DFT results

r2SCAN predicts that the gallium-vacancy pair (GaZr–VO) in monoclinic zirconia (P21/c, no. 14) (charge -3, on the O site with 3 Zr at 2.05 to 2.16 Å, atom: Zr with 6 O at 2.08 to 2.24 Å and 1 Ga at 2.75 Å, 2.1 Å from the defect) has a net Bader charge on Zr in the ground state of 2.29 e and a change in Zr Bader charge relative to the perfect crystal of -0.38 e.